First-principles data

Compound, System, Theory, "d_Cu-O (new bond, final state) [Å]"
α-cristobalite SiO2(101) with 4.9 single silanols per nm², "reaction O-Cu(acac)* + HCOOH → O-Cu(O2CH)* + Hacac (co-reactant's ligand exchange; following O-H* + Cu(acac)2 → O-Cu(acac)* + Hacac; the grafted Cu is bonded to one O of the surface), 1.63 nm² cell", r2SCAN+rVV10, 1.83